Simulation summary

| Compound | Symmetry | Case | Method | Remark | Result | experimental value |
|---|---|---|---|---|---|---|
| Hf2SnSSe5 | P3m1 | +2% (0001) biaxial strain | MGGAC | - | m_e* 0.50 mₑ | - |
| ZrAl2N | Cmmm | on the lattice of ZrTi2N | r2SCAN meta-GGA | - | near-Fermi-level density of states (DOS, window half-width ≈ 0.2 eV) 0.510 states/eV per atom; average v_F 4.985 10⁵ m/s | - |
| CdZn3O4 | Cm | - | DFT-LDA | doubtful: the gap is so narrow that the bands may be inverted | m_h* (harmonic average over directions) 0.218 mₑ | - |
| AlB2-type VB2 | P6/mmm | - | r2SCAN meta-GGA | - | Debye temperature from elastic constants 1164 K | Debye temperature 880 K |
| RbCuWO4 | I-4 | +3% (001) biaxial strain | AM05 | - | volume 20.1 Å³/atom | - |
| In5Sn3 | P4/mmm | - | HSE06 hybrid DFT | doubtful: it relaxed to a cell whose proportions differ from the given one's by over 8% | volume 26.9 Å³/atom | - |
| Ta5Ga6 | Cmmm | - | r2SCAN meta-GGA | - | volume 16.2 Å³/atom | - |
| MnIr3O8 | R-3m | uniaxially strained by +2% along [11-20], zero transverse strain | rev-vdW-DF2 | - | nearest-neighbor distance averaged over all atoms 1.986 Å; shortest Ir–X distance (X in the first shell) 2.006 Å; longest Ir–neighbour distance in the first coordination sphere 2.036 Å | - |
| CsMnVF6 | P-31c | - | SevenNet-0 (machine-learned potential) | - | K_0 22 GPa | - |
| Mn2SeTe | P3m1 | at the lattice parameters of Cd2SeTe | HSE06 hybrid DFT | - | net magnetic moment μ 2.50 μB/atom | - |
| MnFe3Te4 | P-42m | - | DFT-LDA | - | net magnetic moment μ 0.01 μB/atom | - |
| Fe2Pt3Ni2 | Cm | -1% (010) biaxial strain | EAM (force field) | - | volume 12.2 Å³/atom | - |
| Sc2VNiO6 | P2_1/c | - | r2SCAN meta-GGA | - | theoretical density 4.872 g cm⁻³; nearest-neighbor distance averaged over all atoms 1.956 Å; length of lattice vector a 5.002 Å; lattice parameter b 5.374 Å; lattice parameter c 8.980 Å; conventional unit-cell parameter β 123.4 ° | - |
| Pt2Pd2Fe5 | C2/m | - | PBEsol+DMFT | - | maximum dynamically screened moment of a d shell in the paramagnetic state 2.455 μB; instantaneous d-shell moment (maximum over sites) 2.738 μB | - |
| TaCo6Cu | P4/mmm | - | rMS-RPBEl | - | near-Fermi-level density of states (DOS, window half-width ≈ 0.2 eV) 0.650 states/eV per atom; spin polarization around the Fermi energy -84.50 %; largest local spin magnetic moment μ_spin 1.750 μB | - |
| Be2BO3H | R-3c | +1.5% (0001) biaxial strain | HSEsol | - | theoretical direct band gap 7.492 eV | - |
| In3Sn4 | C2/m | - | PET-OMAD-S (machine-learned potential) | - | enthalpy of formation 0.08 eV per atom | - |
| Pb4SSe3 | R-3m | - | PET-MAD-S 1.6 (machine-learned potential) | - | enthalpy of formation -0.69 eV per atom | - |
| Zr4In2AlGa | Cmmm | - | r2SCAN meta-GGA | - | longest Zr–neighbour distance in the first coordination sphere 3.102 Å | - |
| Cs3NaNb4O12 | Im-3m | - | DFT (PBEsol) | - | Poisson's ratio (Voigt–Reuss–Hill average) 0.243; longitudinal wave velocity of the polycrystalline aggregate 7.402 km s⁻¹; v_t (polycrystal) 4.311 km s⁻¹; Debye temperature from elastic constants 599.5 K | - |
| TiZr2S5Se | Cm | - | rev-vdW-DF2 | - | enthalpy of formation -1.56 eV per atom | - |
| AgPd2Zn | P4/mmm | initial space group P4/mmm | optB88-vdW | - | K_0 130 GPa | - |
| Ag2Co3 | I4/mmm | - | PET-OMat-S (machine-learned potential) | - | K_0 119 GPa | - |
| CoPt6Fe5 | Cmmm | external pressure of 10 GPa | r2SCAN meta-GGA | - | net magnetic moment μ 1.65 μB/atom | - |